Simulation summary

[HISS] Hg3 Se1 Te3 Zn1 (No. 25), +1.6% (001) biaxial strain: theoretical electronic band gap = 0.62 eV
[HSE12s] Bi1 In1 O2 Y6 (No. 225): theoretical electronic band gap = 0.00 eV
[HSE] Ca3MoO6 (R-3): theoretical electronic band gap = 4.11 eV
[DD-r2SCANH] Bi1 Ge1 Te3 (No. 148), ε_[1-100] = +1.5%, uniaxial: theoretical electronic band gap = 0.83 eV